Computed values

crystal; space group; system; functional; remark; result
YInSiGeO7; #1; -; GGA-PBEsol; -; compression modulus 132 GPa
HfPdAgSn; F-43m; -; HSE; -; formation energy from the elements -0.42 eV per atom
Ca2MgO3; #71; at a pressure of 4.5 GPa; r²SCAN; -; V/N 11.9 Å3/atom
TaNbVSi6; #3; -; r²SCAN; -; formation energy from the elements -0.47 eV per atom
Ba2Rh; #186; -; r2SCAN+SOC; -; formation energy from the elements -0.18 eV per atom
Na2TlInI4; #10; -; HSE; -; computed bandgap 3.02 eV
Ba2AgP; R3m; -; r²SCAN; without LO-TO splitting; highest-frequency Γ mode without LO–TO splitting 200 cm-1
Mg2SeTe; #160; -3.6% biaxial strain in (0001), no Poisson relaxation; HSE12; -; computed bandgap 2.93 eV
MgGa2HfO6; #146; -; r²SCAN; -; V/N 10.5 Å3/atom
CaZnSi3; I4mm; -; HSE; without LO-TO splitting; highest-frequency Γ mode without LO–TO splitting 385 cm-1
FeRh2Sn; I4/mmm; -; HSE; -; "electronic density of states near the Fermi level (within about 0.4 eV) 0.233 states/eV per atom; degree of spin polarisation around EF -8.88 %; maximum spin magnetic moment on a single atom 3.620 μ_B"
La2AlInO6; P21/c; -; MACE-MPA-0+D3(BJ) (machine-learned potential); -; "G_VRH 81.04 GPa; VRH Young's modulus 210.1 GPa; VRH Poisson's ratio 0.296; polycrystalline longitudinal sound velocity 6.395 km/s; S-wave velocity of the polycrystalline material 3.442 km/s; θD from the mean sound velocity 492.8 K"
Sc6CoNi3Zn2; #107; -; GGA-PBEsol; -; V/N 16.0 Å3/atom
LuNbO4; C2/m; -; r²SCAN; -; average nearest-neighbor distance around Lu (CN = 6) 2.214 angstrom
Pt2Cu2Al; #139; -; r²SCAN; -; "elastic tensor component C33 199.6 GPa; elastic tensor component C44 104.3 GPa; VRH Poisson's ratio 0.348; polycrystalline longitudinal sound velocity 4.581 km/s; S-wave velocity of the polycrystalline material 2.211 km/s; θD from the mean sound velocity 312.2 K"
WTiRu6; #187; -; GGA-PBEsol; -; "electronic density of states near the Fermi level (within about 0.2 eV) 1.209 states/eV per atom; G_VRH 126.2 GPa; VRH Young's modulus 332.8 GPa; elastic tensor component C11 456.9 GPa; elastic tensor component C12 234.0 GPa; elastic tensor component C13 211.4 GPa"
SnGe7C2; #119; -; LDA; -; V/N 18.1 Å3/atom
HfPtSi; #186; -; PET-OMat-S (machine-learned potential); without LO-TO splitting; highest-frequency Γ mode without LO–TO splitting 322 cm-1
Al4P3As; I-42m; -; GGA-PBEsol; -; ε(0) 10.8
LaLuCu2O2S2; #99; -; r2SCAN+D3(BJ)-ATM; without LO-TO splitting; highest-frequency Γ mode without LO–TO splitting 521 cm-1
HfMoSi2C4; #156; +2% biaxial strain in (0001), no Poisson relaxation; GGA-PBEsol; doubtful: the average over energy may be far from the value at the Fermi level itself, and can even change the other way; electronic density of states near the Fermi level (within about 0.2 eV) 0.343 states/eV per atom
Pb2ZnSn2S5; R-3m; -; LDA; -; electronic density of states near the Fermi level (within about 0.2 eV) 0.040 states/eV per atom
Ti2VNi; P4/mmm; -; vdW-DF-cx; -; formation energy from the elements -0.21 eV per atom
CdHg3Se3Te; Cm; -; GGA-PBEsol; -; V/N 30.1 Å3/atom